Simulation summary

AgF6Rh (P-1, no. 2) by r2SCAN+rVV10 => formation energy -1.60 eV atom⁻¹
Li3NiGa2 (Imm2) by r2SCAN meta-GGA => atomic volume 13.1 Å³/atom